With r²SCAN, we obtain for CoVSi (F-43m, #216) (remark: doubtful) a hole conductivity effective mass (directional harmonic mean) of 0.726 mₑ.
Calculations on the N_S defect in ordered W0.5Mo0.5SSe (P-6m2, #187) (1 of 8 replaced) with LDA yield a computed occupied-unoccupied gap of 0.000 eV.
With LDA, we obtain for the (010) surface of CV2 (Pbcn) (5.7 Å film) a N(E) within ~0.2 eV of E_F of 1.038 states/eV per atom.
Calculations on a (001) film of CaBi2 (about 9 Å thick, with Sr for the outermost Ca) with r²SCAN yield an electron work function of 3.2 eV.